| formula | symmetry | system | method | remark | result |
|---|---|---|---|---|---|
| insertion channel of the gas-phase SiH2 + VOCl3 reaction leading to VO(SiH2Cl)Cl2 | - | - | ωB97X-D3(BJ) | a species has a lower, rearranged form | entropy change of the reaction at 298 K and 1 bar -142.2 J/(mol K); ΔZPE_rxn 15.3 kJ/mol |
| alpha-quartz SiO2 | - | iron substituting for silicon, spin-polarized, total moment 3 μB at charge state +1 and 4 μB at charge state 0 | HISS | such values missed their lab check | vertical emission energy for recombination of a conduction band electron with the defect in charge state +1 6.96 eV; vertical optical transition energy for hole ionization at q = +1 2.02 eV |
| diamond cubic Si | Fd-3m | substitutional iridium dopant, optimal growth conditions for doping, Ir at -1.78 eV and Si at 0 eV on a chemical-potential scale where the pure elements are 0 | r²SCAN with HSE06 band edges | not checked against measurements | ΔEf(q = +1) with the Fermi energy at the VBM 1.68 eV; ΔEf(q = 0) with the Fermi energy at the VBM 2.30 eV; formation energy (EF = Eg/2) 2.25 eV |
| polar orthorhombic ZrO2 (space group 29) with cation-site Cr at 6.25% and compensating O vacancies on 1.56% of the O sublattice | - | stress-free, Zr30Cr2O63 SQS supercell, one configuration | DFT-LDA | not checked against measurements | average high-frequency dielectric constant ε∞ 5.62 |
| Pb3Ca | Pm-3m | cell and coordinates from the r²SCAN meta-GGA | HSE06 + Boltzmann transport with a constant mean free path | not checked against measurements; the lattice has imaginary phonons at 295 K in one or more functionals | relative resistivity change in a transverse magnetic field (orbital effect, averaged over three axes, B times mean free path of 100 T nm) 7.7 %; relative resistivity change in a transverse magnetic field (orbital effect, averaged over three axes, B times mean free path of 1000 T nm) 140 %; orbital Δρ/ρ (B ∥ I, three-axis average, Bℓ = 100 T nm) 2.4 %; orbital Δρ/ρ (B ∥ I, three-axis average, Bℓ = 1000 T nm) 19 % |
| bare (0001) face of ruthenium | - | full inhibitor layer of hexanethiol (bound by HexSH → C6H13S* + ½ H2), surface cell area 1.57 nm², 5.7 molecules nm⁻² | RPBE//r²SCAN+rVV10 | r2SCAN+rVV10 missed its lab check on layers' densities and losses | average energy change of the reaction per molecule -0.83 eV; reaction energy for refilling the vacancy left by the most weakly bound molecule -0.51 eV |
| InGaZnO4 in the amorphous phase | - | O atom (bonded to 2 Ga and 1 Zn; to 2 Ga and 2 Zn without the defect; 3.70 Å from the defect) at an O vacancy (charge 0; the missing O was bonded to 1 In, 1 Ga and 2 Zn; nearest metals Zn at 1.5 Å, Ga at 2.0 Å, Zn at 2.3 Å, In at 2.9 Å and Ga at 3.3 Å) | LAK on r²SCAN geometries | such values missed their lab check; a learned potential made the glass | ¹⁷O C_Q 2.32 MHz |
| SiC | P63mc | Si vacancy at the a-type threading edge dislocation, 4H stacking, [0001] line with b = 1/3⟨11-20⟩, glide on (1-100), lowest-energy reconstruction found for the core, single defect per 10.1 Å length of dislocation | r²SCAN | a neighbour fills the vacancy at the core or in the bulk | lowest-energy site to core center distance (q = 0) 2.4 angstrom; Voronoi excess volume, before segregation, of its most favourable core site at charge 0 14.7 % |
| gaseous HfO2 | - | name: hafnium dioxide | B2GP-PLYP-D3(BJ)//ωB97X-D3(BJ) | this method's mean absolute error is over its lab check's limit | adiabatic ionization energy (AIE) 9.16 eV |
| the gas-phase dissociation SiF3(dmae) → SiF3 + dmae | - | dmae: 2-dimethylaminoethoxo | ωB97M-V//ωB97X-D3(BJ) | not checked against measurements | bond cleavage energy at 0 K 5.65 eV |
| monoclinic HfO2 | P21/c | N on O's site next to Sc on Hf's site, charge +1, at a 3-fold site of O, C1 symmetry, local vibrational mode: the only one, mainly a stretch of O-N | r²SCAN | - | fraction of the mode's kinetic energy localized on the defect's N atom 0.56; squared amplitude of the normalised mass-weighted eigenvector on one O atom at a distance of 1.40 Å from the defect N 0.43 |
| gas-phase PH3⁺ formation via e⁻ + W(CO)5(PH3) → W(CO)5 + PH3⁺ + 2e⁻ | - | - | B2GP-PLYP-D3(BJ)//ωB97X-D3(BJ) | not checked against measurements | thermochemical reaction threshold ΔE(0 K) 11.56 eV |